First-principles data

HSE06 + transition-state theory with r²SCAN prefactors predicts that an O vacancy in amorphous InGaZnO4 (cooled at 3 K/ps) (mean over samples) (remark: a learned potential made the glass; not checked against measurements) has a log10 of the defect diffusion coefficient in cm²/s for charge state +2 at 100 °C of -22.4, a log10 of the defect diffusion coefficient in cm²/s for charge state +2 at 200 °C of -17.8, a log10 of the defect diffusion coefficient in cm²/s for charge state +2 at 300 °C of -14.9 and a log10 of the defect diffusion coefficient in cm²/s for charge state +2 at 400 °C of -12.8.

HISS + transition-state theory with r²SCAN prefactors gives H_i defect in amorphous In-Ga oxide, cation ratio In:Ga = 1:2 (mean value over samples) (remark: a learned potential made the glass; the activation energy is too high, to judge by measurements) a log10 defect diffusivity (cm²/s), 100 °C, EF at conduction band minimum, trapping at q = -1 of -21.3, a log10 defect diffusivity (cm²/s), 200 °C, EF at conduction band minimum, trapping at q = -1 of -17.0, a log10 defect diffusivity (cm²/s), 300 °C, EF at conduction band minimum, trapping at q = -1 of -14.2 and a log10 defect diffusivity (cm²/s), 400 °C, EF at conduction band minimum, trapping at q = -1 of -12.3.